Calculated properties

Si(111)–SiO2 interface, O atom (bonded to 2 Si at 1.60 to 1.61 Å with an angle of 149°; 5.5 Å into the amorphous SiO2 from the interface) in a stack by DFT-HSE06 (remark: one small model of the interface) → ground-state O partial charge from intrinsic atomic orbitals -0.93 e
(001) silicon with HfO2 over a nitrogen-containing SiO2 interlayer, O atom (bonded to 2 Si at 1.62 to 1.72 Å with an angle of 151°; 1.7 Å from the defect's centre; 0.2 Å into the amorphous SiO2 from the Si/SiO2 interface at the channel's upper face) at a Si dangling bond (backed by two Si and one O) (charge -1; at the Si/SiO2 interface at the channel's upper face) in a stack by DFT-HSE06 (remark: one small model of the interface) → ground-state O partial charge from intrinsic atomic orbitals -0.89 e
amorphous SiO2 with a monoclinic HfO2(001) overlayer, O atom (bonded to 1 O at 1.44 Å, 2 Hf at 2.17 to 2.41 Å and 1 La at 2.35 Å; bonded to the added La; 1.5 Å into the monoclinic HfO2 from the interface) at an O vacancy with 2 La in place of 2 Hf beside it (charge +2; 1.0 Å into the monoclinic HfO2 from the interface) in a stack by DFT-HSE06 (remark: one small model of the interface) → ground-state O partial charge from intrinsic atomic orbitals -0.37 e
orthorhombic Hf0.5Zr0.5O2(100) on amorphous SiO2, O atom (bonded to 1 H at 0.97 Å, 1 Zr at 2.13 Å and 1 Hf at 2.18 Å; bonded to the added H; 1.1 Å into the orthorhombic Hf0.5Zr0.5O2 from the interface) at interstitial H (charge +1; 0.4 Å into the orthorhombic Hf0.5Zr0.5O2 from the interface) in a stack by DFT-HSE06 (remark: one small model of the interface; the alloy is an ordered stand-in) → ground-state O partial charge from intrinsic atomic orbitals -0.79 e
SiO2/Si0.75Ge0.25(001) system with the in-plane lattice parameter fixed to that of Si, O atom (bonded to 1 H at 0.96 Å and 1 Si at 1.61 Å with an angle of 121°; 5.3 Å into the amorphous SiO2 from the interface) in a stack by DFT-HSE06 (remark: one small model of the interface; the alloy is an ordered stand-in) → ground-state O partial charge from intrinsic atomic orbitals -0.86 e
nitrided SiO2 film on the polar 4H-SiC surfaces, O atom (bonded to 2 Si at 1.62 to 1.63 Å with an angle of 124°; 0.9 Å into the amorphous SiO2 from the interface at the Si face (0001) of 4H-SiC) in a stack by DFT-HSE06 (remark: one small model of the interface) → ground-state O partial charge from intrinsic atomic orbitals -0.89 e
a-Al2O3/a-SiO2 stack, O atom (bonded to 3 Al at 1.73 to 1.91 Å; 2.2 Å from the defect's centre; 5.2 Å into the amorphous Al2O3 from the interface) at an O vacancy (charge 0; 4.4 Å into the amorphous Al2O3 from the interface) in a stack by DFT-HSE06 (remark: one small model of the interface; includes a wider rearrangement of the stack; atoms move off their sites) → ground-state O partial charge from intrinsic atomic orbitals -0.89 e
In-terminated InP(001)/Al2O3 heterostructure, O atom (bonded to 4 Al at 1.77 to 2.28 Å; 4.8 Å into the amorphous Al2O3 from the interface) in a stack by DFT-HSE06 (remark: one small model of the interface) → ground-state O partial charge from intrinsic atomic orbitals -0.89 e
Al2O3 film on a cation-terminated (001) In0.5Ga0.5As substrate, O atom (bonded to 3 Al at 1.79 to 1.81 Å; 2.5 Å from the defect's centre; 2.6 Å into the amorphous Al2O3 from the interface) at an O vacancy (charge +2; 3.3 Å into the amorphous Al2O3 from the interface) in a stack by DFT-HSE06 (remark: one small model of the interface; the alloy is an ordered stand-in) → ground-state O partial charge from intrinsic atomic orbitals -0.90 e
interface model of orthorhombic HfO2(100) on a-Al2O3, O atom (bonded to 2 Al at 1.83 to 1.98 Å and 2 Hf at 2.12 to 2.25 Å; at the interface) in a stack by DFT-HSE06 (remark: one small model of the interface) → ground-state O partial charge from intrinsic atomic orbitals -0.82 e
a-La2O3/a-SiO2 stack, O atom (bonded to 1 Si at 1.61 Å and 2 La at 2.59 to 2.63 Å; 0.6 Å into the amorphous La2O3 from the interface) in a stack by DFT-HSE06 (remark: one small model of the interface) → ground-state O partial charge from intrinsic atomic orbitals -0.90 e
structural model 2 of GeO2 on (001)-oriented Ge, O atom (bonded to 1 H at 0.97 Å and 1 Ge at 1.73 Å with an angle of 110°; 4.0 Å into the amorphous GeO2 from the interface) in a stack by DFT-HSE06 (remark: one small model of the interface) → ground-state O partial charge from intrinsic atomic orbitals -0.82 e
a-SiO2/a-InGaZnO4 stack, O atom (bonded to 1 Zn at 1.95 Å and 2 In at 2.01 to 2.08 Å; 5.7 Å into the amorphous InGaZnO4 from the interface) in a stack by DFT-HSE06 (remark: one small model of the interface) → ground-state O partial charge from intrinsic atomic orbitals -0.98 e
ZrO2-on-SiO2 dielectric stack on the (001) surface of silicon, O atom (bonded to 1 Si at 1.64 Å and 1 Zr at 1.96 Å with an angle of 128°; 2.0 Å into the amorphous SiO2 from the SiO2/ZrO2 interface nearest the channel's upper face) in a stack by DFT-HSE06 (remark: one small model of the interface) → ground-state O partial charge from intrinsic atomic orbitals -0.84 e
a-Al2O3/a-InGaZnO4 stack, O atom (bonded to 2 Al at 1.70 to 1.77 Å with an angle of 133°; 2.2 Å from the defect's centre; 2.2 Å into the amorphous Al2O3 from the interface) at an O vacancy (charge 0; 0.4 Å into the amorphous Al2O3 from the interface) in a stack by DFT-HSE06 (remark: one small model of the interface; includes a wider rearrangement of the stack) → ground-state O partial charge from intrinsic atomic orbitals -0.92 e
a-HfO2/a-InGa3Zn2O8 stack, O atom (bonded to 1 Ga at 1.75 Å, 1 Zn at 2.00 Å and 1 In at 2.08 Å; 3.0 Å from the defect's centre; 1.8 Å into the amorphous InGa3Zn2O8 from the interface) at an O vacancy with added F (charge +1; 0.8 Å into the amorphous InGa3Zn2O8 from the interface) in a stack by DFT-HSE06 (remark: one small model of the interface; includes a wider rearrangement of the stack) → ground-state O partial charge from intrinsic atomic orbitals -0.94 e
a-HfO2/a-In3GaZn2O8 stack, O atom (bonded to 1 Zn at 1.96 Å and 3 In at 2.12 to 2.37 Å; 6.4 Å into the amorphous In3GaZn2O8 from the interface) in a stack by DFT-HSE06 (remark: one small model of the interface) → ground-state O partial charge from intrinsic atomic orbitals -0.93 e
a-Al2O3/a-InGa3Zn2O8 stack, O atom (bonded to 1 H at 0.96 Å, 1 Ga at 1.95 Å and 1 Zn at 2.06 Å; bonded to the added H; 1.6 Å into the amorphous InGa3Zn2O8 from the interface) at an O vacancy with added 2 H (charge +2; 0.9 Å into the amorphous InGa3Zn2O8 from the interface) in a stack by DFT-HSE06 (remark: one small model of the interface; includes a wider rearrangement of the stack) → ground-state O partial charge from intrinsic atomic orbitals -0.86 e
a-HfO2/a-InGaZnO4 stack, O atom (bonded to 1 Ga at 1.97 Å and 2 In at 2.12 to 2.17 Å; 2.0 Å into the amorphous InGaZnO4 from the interface) in a stack by DFT-HSE06 (remark: one small model of the interface) → ground-state O partial charge from intrinsic atomic orbitals -0.84 e